Calculated properties

With PBE+D3(BJ), we obtain for a freestanding sheet of HfSeTe (space group P3m1) (2 layers) an average distance from each atom to its closest neighbor of 2.737 angstrom, a thickness d from the bottommost to the topmost atom of 9.840 angstrom and a mean interlayer distance of 6.595 angstrom. Calculations on AlGa3In2N6 (space group P31m) with PBEsol0 (remark: doubtful: it includes the strain energy of another functional's geometry) yield an alloy formation enthalpy from the P3m1 parent compounds GaAlN2 and GaInN2 of -19.03 meV/atom. Calculations on a neutral Zr vacancy in ordered Hf0.5Zr0.5Se2 (space group P-3m1) (36-atom cell) with LDA yield a largest local spin magnetic moment μ_spin of 0.001 Bohr magnetons. Calculations on Cu2Se2Tl(101) surface (space group I4/mmm) (11.0 Å film) with PBE yield a density of electronic states g(E) within roughly 0.2 eV on either side of the Fermi level of 0.442 states/eV per atom. With LDA, we obtain for NiSi2Ti(100) surface (space group Pmn21) (7.6 Å film) a density of electronic states g(E) within roughly 0.2 eV on either side of the Fermi level of 0.447 states/eV per atom. Calculations on fluorite-type AuIn2(110) surface (4.7 Å film) with PBE yield a surface energy per unit area of 0.51 J m⁻². With PBE, we obtain for ordered Ga0.25Al0.75N (space group Cm) an average volume per atom of 10.9 Å^3/atom. Calculations on indium(III) nitride(10-10) surface (6.1 Å film) with HSEsol yield a valence band maximum below the vacuum level of 5.75 eV. Calculations on a neutral Ta antisite on the Zn site (14-fold site) in Ta4Zn5 (space group I4/mmm) (27-atom cell) with PBE yield an average nearest-neighbor outward relaxation at the defect site of 0.009 angstrom and a maximum atomic displacement in the host lattice of 0.188 angstrom. Calculations on beta-iron monoboride(001) surface (4.0 Å film) with PBE yield a surface energy per unit area of 2.65 J m⁻². With SCAN, we obtain for ordered W0.5Mo0.5Te2 (space group P-6m2) a calculated maximum gap around the Fermi energy of 0.812 eV and a calculated E_gap (HOMO-LUMO) of 0.812 eV. Calculations on a neutral O vacancy (next to 2 Ti and 1 V) in HfTi2VO8 (space group P2/m) (24-atom cell, from the pure elements) with r²SCAN (remark: doubtful: it includes the strain energy of another functional's geometry) yield a formation enthalpy of 4.84 eV.